Computed values

| Compound | Space group | System | Functional | Remark | Result |
|---|---|---|---|---|---|
| Rh8Ni | I4/mmm | - | r²SCAN | - | ΔH_f 0.03 eV per atom |
| hexagonal Mn3FeCoGe3 | P6_322 | - | MACE-MPA-0 (machine-learned potential) | - | isotropic shear modulus μ (Hill approximation) 62.36 GPa; Young's modulus (Voigt–Reuss–Hill average) 156.6 GPa; highest Gamma-point phonon wavenumber of the calculated cell 310.1 1/cm; mixing energy relative to Mn3Fe2Ge3 and Mn3Co2Ge3 in the P63/mcm structure 5.828 meV atom⁻¹; ν_VRH 0.255; aggregate compressional wave velocity V_P 4.897 km s⁻¹ |
| monoclinic Hf2Zr2S3O3 | Cm | - | MACE-MPA-0 (machine-learned potential) | doubtful: the cell and its end members may not have kept one structure | mixing energy relative to HfZrS3 and HfZrO3 in the C2/m structure -8.421 meV atom⁻¹ |
| tetragonal MgIn2Po4 | I-42m | - | HISS | - | calculated minimum direct band gap 0.742 eV; m_h* (harmonic average over directions) 0.145 mₑ |
| Ti5Al2C3 MAX phase | - | Cr atom occupying an Al lattice site, site fraction 1/8 | r²SCAN+rVV10 | - | DOS near E_F (about ±0.4 eV) 0.395 states/eV per atom; spin polarization near the Fermi level 1.58 %; total magnetization of the cell 3.771 μ_B; maximum local spin moment 3.722 μ_B |
| (110)-oriented tetragonal HfPdCu surface | P4/mmm | d_slab = 9.5 Å | r²SCAN | - | calculated band gap E_g 0.00 eV |
| (001)-oriented rock-salt chromium nitride surface | Fm-3m | d_slab = 18.2 Å | r²SCAN | not the ground state | DOS near E_F (about ±0.2 eV) 0.301 states/eV per atom; spin polarization near the Fermi level 76.70 %; maximum local spin moment 2.943 μ_B |
| tetragonal PdNi4AlP | P4/mmm | Ga atom occupying an Al lattice site, site fraction 1/4 | r²SCAN+SOC | - | DOS near E_F (about ±0.4 eV) 0.282 states/eV per atom |